{"formula": "Hf2SnS3Se3", "sg": "P3m1, trigonal", "xc": "r²SCAN+D3(BJ)", "unit-cell edge length a [Å]": 3.704, "c-axis lattice parameter [Å]": 18.16}
{"formula": "Cs3K3Te2SSe3", "sg": "R3", "xc": "SCAN", "remark": "doubtful: it includes the strain energy of another functional's geometry", "ΔH_mix relative to CsKTeSe (P3m1) and CsKSSe (P3m1) [meV/atom]": 5.990}